Calculated properties

- monoclinic O2Zr, niobium-for-zirconium substitution neighboring a lanthanum-for-zirconium substitution, charge -1, spin 1/2, about C1 symmetry, nucleus: Nb with 7 O at 1.98 to 2.29 Å, part of the defect and with the most spin: HSE06 (remark: transition-metal guests' couplings missed their lab check; much of the isotropic part may be the PAW potential's error; the PAW potential put a test molecule's isotropic part far off; the orbital term is left out, and may be large) principal ⁹³Nb hyperfine value (smallest in size) -89.5 MHz, principal ⁹³Nb hyperfine value (middle in size) -221 MHz, principal ⁹³Nb hyperfine value (largest in size) -448 MHz, core-polarization part of the isotropic ⁹³Nb hyperfine coupling -47.8 MHz